DFT (PBEsol) gives GaPdHo (space group Pnma) a current spin polarisation (positive for majority spin) of 0.00 %.
Eliashberg theory (on r2SCAN's linear response, with PBEsol's spin-orbit correction) predicts that BeRh6Th2 (space group Fm-3m) has an electron–phonon coupling constant times mean square phonon energy of 114 meV² and a logarithmic average phonon frequency ω_log in r2SCAN, including any spin-orbit correction of 14.3 meV.